First-principles data

We ran ωB97X-D3(BJ) on gaseous InCl2⁺ (singlet, cation of: indium dichloride) and found that its vibrational zero-point energy is 0.069 eV.